Computed values

Calculations on a sheet of ZrMo2O8 with r2SCAN meta-GGA yield an electron band mass of 0.66 m_e.

With PBE+SOC, we obtain for AgLiS (P4/nmm, No. 129) an electron band mass of 0.17 m_e.

Calculations on ZrPtS4 (C2/m) with rVV10 yield an electron band mass of 0.39 m_e.

Calculations on ordered Ga0.625Al0.375Se (P3m1, No. 156) with PBEsol+D3(BJ) yield an electron band mass of 0.52 m_e.